Computed values

am-HfO2 with a surface F concentration of 6.7 at./nm², surface Hf atom (bonded to 3 O and 3 F, and to O of the adsorbate; 2.7 Å below the adsorbate-free surface's top heavy atom) beside intact adsorbed Mo(CO)6, coverage = 0.84/nm2 by r2SCAN ΔSCF on r2SCAN+rVV10 geometries (remark: its lab check passed, but had no case like this; one small patch, and a learned potential made the glass; the surface is metastable, as it has a lower form; less sure for a transition metal in a compound) → Hf 4f7/2 core-level shift with respect to the substrate line 0.81 eV, initial-state component of the Hf 4f7/2 binding energy shift with respect to the substrate line 0.68 eV, final-state relaxation term in BE(Hf 4f7/2) − BE(substrate Hf 4f7/2) 0.13 eV